Crystal  System  Theory  Remark  Result
model SiOCH: methylated a-SiO$_2$, 2.8 Si-CH$_3$ nm⁻², 1.4 OH nm⁻²  reaction Ru(chd)(CO)3 → Ru(chd)(CO)2* + CO (Ru(chd)(CO)3 = tricarbonyl(1,3-cyclohexadiene)ruthenium) at a full inhibitor layer of (dimethylamino)trimethylsilane (bound by SiMe3(NMe2) + H* → SiC3H9* + C2H7N; 0.7 per nm²), A = 1.45 nm² per cell  r²SCAN+rVV10  not checked against measurements; one patch of a glass that a learned potential made; the slab may have a lower form  transition-state energy (relative to the separated reactants) 1.06 eV; activation barrier (from the adsorbed state) 1.71 eV; shift of the transition-state energy by the inhibitor (inhibited less uninhibited surface, each at its best site) 0.14 eV
amorphous Al$_2$O$_3$ surface bearing 7.2 OH groups per nm²  reaction Ru(tmm)(CO)3 → Ru(tmm)(CO)2* + CO (Ru(tmm)(CO)3 = tricarbonyl(trimethylenemethane)ruthenium) at a full inhibitor layer of (dimethylamino)trimethylsilane (bound by SiMe3(NMe2) + H* → SiC3H9* + C2H7N; 2.7 per nm²), A = 1.11 nm² per cell  optB88-vdW//r²SCAN+rVV10  not checked against measurements; a higher saddle may lie on the way; from a constrained structure, not a true saddle; one patch of a glass that a learned potential made; the slab has a lower form  transition-state energy (relative to the separated reactants) 2.42 eV; activation barrier (from the adsorbed state) 3.28 eV; shift of the transition-state energy by the inhibitor (inhibited less uninhibited surface, each at its best site) 1.85 eV
a-Si$_3$N$_4$ surface bearing 4.3 NH$_2$ groups and 4.3 NH groups per nm²  reaction [C5H7O2]* + WF6 → F* + [C5H7O2]WF5 at a full inhibitor layer of acetylacetone (enol) (bound by Hacac + NH2* → C5H7O2* + NH3; 3.4 per nm²), A = 1.16 nm² per cell  r²SCAN+rVV10  not checked against measurements; a higher saddle may lie on the way; an unconfirmed saddle; its edge-sharing tetrahedra may be unusually reactive; one patch of a glass that a learned potential made; the slab has a lower form  transition-state energy (relative to the separated reactants) 2.55 eV; activation barrier (from the adsorbed state) 2.88 eV
Ru (0001), bare  reaction Ru(tmm)(CO)3 → Ru(tmm)(CO)2* + CO* (Ru(tmm)(CO)3 = tricarbonyl(trimethylenemethane)ruthenium) at a full inhibitor layer of iodoethane (bound by EtI → C2H4* + I* + ½ H2; 2.5 per nm²), A = 1.57 nm² per cell  r²SCAN+rVV10  not checked against measurements; from a constrained structure, not a true saddle; the inhibitors move aside, over an unknown barrier; the top may be a constrained point on the way into the layer  transition-state energy (relative to the separated reactants) 0.56 eV; shift of the transition-state energy by the inhibitor (inhibited less uninhibited surface, each at its best site) 4.50 eV
W (110), bare  reaction Mo(PhEt)2 → C16H19Mo* + H* (by C-H scission; Mo(PhEt)2 = bis(ethylbenzene)molybdenum) at a full inhibitor layer of pyridine (bound by pyridine → C5H4N* + ½ H2; 4.7 per nm²), A = 1.48 nm² per cell  rev-vdW-DF2//r²SCAN+rVV10  not checked against measurements; a structure isn't fully relaxed; the inhibitors move aside, over an unknown barrier  transition-state energy (relative to the separated reactants) 1.51 eV; shift of the transition-state energy by the inhibitor (inhibited less uninhibited surface, each at its best site) 4.76 eV; reaction energy (from the separated reactants to the adsorbed products) 0.97 eV